transition-state theory on ωB97M-V//r2SCAN+rVV10 run on amorphous HfO2 with 6.7 OH per nm², carrying the product of Ru(tmm)(CO)3 → Ru(tmm)(CO)2* + CO, reaction Ru(tmm)(CO)2* + H2 → RuH(CO)2(tmm·H)* (and then RuC6H8O2 leaves to the gas), 1.19 nm² cell, gas at 10 Pa (remark: not checked against measurements; an upper limit; one patch of a glass that a learned potential made) finished: log10 of the net rate per site in s⁻¹, ignoring competing reactions (150 °C) = -3.3, log10 of the net rate per site in s⁻¹, ignoring competing reactions (250 °C) = -1.9, log10 of the net rate per site in s⁻¹, ignoring competing reactions (350 °C) = -0.9, log10 of the net rate per site in s⁻¹, ignoring competing reactions (450 °C) = -0.2
transition-state theory on rev-vdW-DF2//r2SCAN+rVV10 run on bare TiN(100), reaction Mo(cht)(CO)3 → Mo(cht)(CO)2* + CO* (Mo(cht)(CO)3 = tricarbonyl(cycloheptatriene)molybdenum) at a full inhibitor layer of 3-hexyne (bound by hexyne → C6H9* + ½ H2; 2.8 per nm²), 1.78 nm² cell, gas at 10 Pa (remark: not checked against measurements; from a constrained structure, not a true saddle; the product can fall back, so it assumes a further step that takes 1 s; with estimated vibrations) finished: log10 of the net rate per site in s⁻¹, ignoring competing reactions (150 °C) = -30.2, log10 of the net rate per site in s⁻¹, ignoring competing reactions (250 °C) = -27.4, log10 of the net rate per site in s⁻¹, ignoring competing reactions (350 °C) = -25.4
transition-state theory on rev-vdW-DF2//r2SCAN+rVV10 run on non-crystalline SiO2 with an areal fluorine density of 4.1 atoms nm⁻², reaction F* + Hf(MeCp)2Me(OMe) → Me* + Hf(MeCp)2F(OMe) (Hf(MeCp)2Me(OMe) = methoxo(methyl)bis(methylcyclopentadienyl)hafnium), 1.45 nm² surface unit cell, gas-phase pressure of 10 Pa (remark: this method missed its lab check on sticking probabilities; a lower path may exist; one patch of a glass that a learned potential made; the adsorbed molecule has a nearly broken bond; the slab has a lower form; with estimated vibrations) finished: log10 of the net rate per site in s⁻¹, ignoring competing reactions (150 °C) = -11.5, log10 of the net rate per site in s⁻¹, ignoring competing reactions (250 °C) = -10.2, log10 of the net rate per site in s⁻¹, ignoring competing reactions (350 °C) = -9.3, log10 of the net rate per site in s⁻¹, ignoring competing reactions (450 °C) = -8.6
transition-state theory on r2SCAN+rVV10 run on Cu(111) (clean surface), reaction Hf(OiPr)4 → C12H27HfO4* + H* (by C-H scission; Hf(OiPr)4 = tetraisopropoxohafnium) at a full inhibitor layer of acetic acid (bound by AcOH → C2H3O2* + ½ H2; 6.7 per nm²), 1.48 nm² surface unit cell, gas-phase pressure of 10 Pa (remark: not checked against measurements; a product has no bond to the surface, and might desorb; assumes that the H is carried off; the inhibitors move aside, over an unknown barrier; with estimated vibrations) finished: log10 of the net rate per site in s⁻¹, ignoring competing reactions (150 °C) = -24.8, log10 of the net rate per site in s⁻¹, ignoring competing reactions (250 °C) = -20.7, log10 of the net rate per site in s⁻¹, ignoring competing reactions (350 °C) = -17.9
transition-state theory on r2SCAN+rVV10 run on bare Ru(0001), reaction [C2H5S2]* + Ru(tmm)(CO)3 → [C2H5S2]Ru(tmm)(CO)2* + CO (Ru(tmm)(CO)3 = tricarbonyl(trimethylenemethane)ruthenium) at a full inhibitor layer of 1,2-ethanedithiol (bound by ethanedithiol → C2H5S2* + ½ H2; 3.2 per nm²), 1.57 nm² cell, gas at 10 Pa (remark: not checked against measurements; a spectator ligand has slipped on or left its metal; from a constrained structure, not a true saddle; the top may be a constrained point on the way into the layer; with estimated vibrations) finished: log10 of the net rate per site in s⁻¹, ignoring competing reactions (150 °C) = -12.9, log10 of the net rate per site in s⁻¹, ignoring competing reactions (250 °C) = -10.7, log10 of the net rate per site in s⁻¹, ignoring competing reactions (350 °C) = -9.2
transition-state theory on optB88-vdW//r2SCAN+rVV10 run on W(110) (clean surface), reaction [C4H9S]* + AlEt3 → Et* + [C4H9S]AlEt2 (AlEt3 = triethylaluminium) at a full inhibitor layer of butanethiol (bound by BuSH → C4H9S* + ½ H2; 6.1 per nm²), less one molecule per cell,, 1.48 nm² surface unit cell, gas-phase pressure of 10 Pa (remark: not checked against measurements; from a constrained structure, not a true saddle; its electronic state is in doubt; the reference layer relaxed to a lower form; the separated products may be too high; with estimated vibrations) finished: log10 of the net rate per site in s⁻¹, ignoring competing reactions (150 °C) = -15.4, log10 of the net rate per site in s⁻¹, ignoring competing reactions (250 °C) = -11.7, log10 of the net rate per site in s⁻¹, ignoring competing reactions (350 °C) = -9.9